Simulation summary

| compound | system | theory | remark | result |
|---|---|---|---|---|
| a-SiO2 with 4.1 surface OH sites per nm² | band of the antisymmetric C-H stretch of CH3 bonded to N (mixed with the antisymmetric C-H stretch of CH3 bonded to Si; the lower in wavenumber of 2 such; one mode per cell) at the reacting site before the step O-H* + O-SiMe2(NMe2)* → (O)2SiMe2* + HNMe2 (earlier: SiMe2(NMe2)2 binds at O-H and loses NMe2 as HNMe2), A_cell = 1.5 nm² | DFT (PBEsol) | not checked against measurements; one small patch, and a learned potential made the glass; rough, from few k-points | in-plane infrared intensity Ix + Iy per cell 9.6 km/mol |
| β-Si3N4(0001) with 6.0 NH2/nm² and 6.0 NH/nm² | band of the N-H stretch of hydrogen-bonded NH bonded to two Si (one mode per cell) at the reacting site after the step N-H* + SiMe3(NMe2) → N-SiMe2(NMe2)* + CH4, A_cell = 1.5 nm² | rev-vdW-DF2 | not checked against measurements; the product may have lower forms | out-of-plane IR intensity per cell 49 km/mol |
| OH/H-terminated Ge(100)-(2×1) (one of each per dimer, all OH on the same side of the dimer row) | band of the Mo-O stretch of O bonded to Ge and Mo (mixed with the Ge-O stretch of O bonded to Ge and Mo; one mode per cell) at the reacting site after the step O-H* + MoO2Cl2 → O-MoO2Cl* + HCl, A_cell = 1.3 nm² | rev-vdW-DF2 | not checked against measurements; the product may have lower forms | out-of-plane IR intensity per cell 62 km/mol |
| clean Si0.5Ge0.5(001)-2×1 | band of the rock of SiH3 bonded to Si (mixed with the motion of the slab's own bonds; 2 modes per cell) at the reacting site after the step SiH4(g) → SiH3* + H* (at the two atoms of one dimer (bare Si and bare Si)), A_cell = 2.5 nm² | r2SCAN+rVV10 | not checked against measurements; this method's intensities are noisy on Si and Ge, and weak ones by twofold or more; the product may have lower forms | out-of-plane IR intensity per cell 2.7 km/mol |
| HfO2(001) (monoclinic, hydroxylated, 7.6 bridging OH/nm²) | band of the O-H stretch of hydrogen-bonded OH bonded to two Hf (the lower in wavenumber of 2 such; one mode per cell) at the reacting site after the step O-H* + HfCl4 → O-HfCl3* + HCl, A_cell = 1.1 nm² | r2SCAN+rVV10 | not checked against measurements; the product may have lower forms | out-of-plane IR intensity per cell 2.4 km/mol |
| bare p(2x2) Si(100) slab with buckled Si–Si dimers | band of the rock of CH3 bonded to C (mixed with the C-C stretch of CH3 bonded to C; N-C stretch of CH3 bonded to N; the 3rd highest in wavenumber of 4 such; 2 modes per cell) at the reacting site after the step Hf(NEtMe)4 → Hf(NEtMe)3* + NEtMe*, A_cell = 1.2 nm² | rev-vdW-DF2 | not checked against measurements; the product may have lower forms | out-of-plane IR intensity per cell 16 km/mol |
| AlN(10-10) passivated with one NH2 group on every outermost Al and one H atom on every outermost N | band of the rock of CH3 bonded to C (mixed with the C-C stretch of CH3 bonded to C; N-C stretch of CH2 bonded to C and N; the 2nd highest in wavenumber of 3 such; 3 modes per cell) at the reacting site after the step N-H* + Hf(NEtMe)4 → N-Hf(NEtMe)3* + HNEtMe, A_cell = 0.9 nm² | DFT (PBEsol) | not checked against measurements; the product may have lower forms | out-of-plane IR intensity per cell 1.9 km/mol |
| clean Si0.25Ge0.75(001)-2×1 | band of the symmetric Si-H stretch of SiH3 bonded to Si (one mode per cell) at the reacting site after the step SiH4(g) → SiH3* + H* (at the two atoms of one dimer (bare Si and bare Si)), A_cell = 2.5 nm² | rev-vdW-DF2 | not checked against measurements; the product may have lower forms | out-of-plane IR intensity per cell 8.1 km/mol |